bromellite (BeO)
functional: DD-r2SCANH
theoretical widest gap near the Fermi level: 11.51 eV
theoretical gap between filled and empty levels: 11.51 eV
experiment: band gap 10.59 eV (ground-state structure, not zinc-blende; at Γ)

sinoite (Si₂N₂O), vanadium substituting for Si, on 1 of 16 sublattice sites
functional: hybrid DFT (HSE06)
remark: doubtful
theoretical widest gap near the Fermi level: 3.003 eV

CsAgTeS₃ [P2₁/c, #14]
functional: DD-RSH-CAM
theoretical widest gap near the Fermi level: 3.650 eV
theoretical gap between filled and empty levels: 3.650 eV
experiment: CsAgTeS3 (β-KAgTeS3 type): band gap 2.4 eV

GeS₂ [I4̄2d, #122], Mn substituting for Ge, on 1 of 10 sublattice sites
functional: DFT (LDA)
remark: doubtful
theoretical widest gap near the Fermi level: 0.312 eV
experiment: undoped GeS2 (phase not stated): band gap 3.4 eV

AgCu2VSe4 [P-42m], neutral Ag vacancy, 32-atom cell
functional: hybrid DFT (HSE06)
theoretical widest gap near the Fermi level: 1.644 eV
theoretical gap between filled and empty levels: 0.000 eV

ordered Ga₀.₅Al₀.₅As₀.₁₂₅Sb₀.₈₇₅ [Cm, #8]
functional: hybrid DFT (HSE06)
theoretical widest gap near the Fermi level: 1.020 eV
theoretical gap between filled and empty levels: 1.020 eV

3R β-CuCNS [R3m, #160], Ge substituting for C, on 1 of 13 sublattice sites
functional: DFT (LDA)
theoretical widest gap near the Fermi level: 1.536 eV
theoretical gap between filled and empty levels: 0.367 eV
experiment: CuCNS (β, R3m): optical gap 3.6 eV (p-type, absorption edge at 345 nm, diffuse reflectance)

MgGaAlSe₃Te [P1, #1], neutral antisite Ga on the Al sublattice, periodic cell with 35 atoms
functional: hybrid DFT (HSE06)
theoretical widest gap near the Fermi level: 2.748 eV
theoretical gap between filled and empty levels: 2.748 eV

ordered Ga₀.₇₅Al₀.₂₅As [P4̄m2, #115], S substituting for As (next to 2 Al and 2 Ga), on 1 of 16 sublattice sites
functional: hybrid DFT (HSE06)
theoretical widest gap near the Fermi level: 1.377 eV
theoretical gap between filled and empty levels: 0.000 eV
experiment: Ga0.75Al0.25As (alloy, F-43m): band gap 1.81 eV (film, 300 K, direct, reflectivity)

ordered Ga₀.₂Al₀.₈P₀.₄As₀.₆ [R3m, #160], neutral antisite As on the Ga sublattice, periodic cell with 70 atoms
functional: DFT-PBEsol
theoretical widest gap near the Fermi level: 0.639 eV
theoretical gap between filled and empty levels: 0.363 eV

RbBC₄N₄ [I4₁/a, #88]
functional: DFT (r2SCAN)
theoretical widest gap near the Fermi level: 6.718 eV
theoretical gap between filled and empty levels: 6.718 eV

CdS [Cm]
functional: DFT (r2SCAN)
theoretical widest gap near the Fermi level: 1.571 eV
theoretical gap between filled and empty levels: 1.571 eV
experiment: CdS (β): band gap 2.5 eV (single crystal)

TlGaO₂ [Ima2, #46]
functional: DFT-PBEsol
theoretical widest gap near the Fermi level: 2.149 eV
theoretical gap between filled and empty levels: 2.149 eV

Lu4Zr3O12 [P-1], Sc substituting for Zr (site 2 of 2), 1 in 6
functional: hybrid DFT (HSE06)
theoretical widest gap near the Fermi level: 5.345 eV
theoretical gap between filled and empty levels: 0.397 eV
net spin moment of the cell: 1 μB
largest spin moment on one atom: 0.384 μB

SiSTe [P1̄, #2], Sb substituting for Si, on 1 of 12 sublattice sites
functional: HSE06+D3(BJ)
theoretical widest gap near the Fermi level: 1.180 eV
largest spin moment on one atom: 0.225 μB

ordered In₀.₂Ga₀.₆Al₀.₂N [Imm2, #44], neutral vacancy on the Al sublattice, periodic cell with 50 atoms
functional: hybrid DFT (HSE06)
remark: doubtful
theoretical widest gap near the Fermi level: 0.771 eV